Computed values

ScAu2Ge (Cmcm) by r2SCAN meta-GGA => calculated band gap with SOC 0.00 eV
Y2HfAs3 (I4/mmm) by r2SCAN meta-GGA => calculated band gap with SOC 0.00 eV
MnCuAuGa (F-43m) by r2SCAN meta-GGA => calculated band gap with SOC 0.00 eV
ZrTa3B4 (Pmm2) by r2SCAN meta-GGA => calculated band gap with SOC 0.00 eV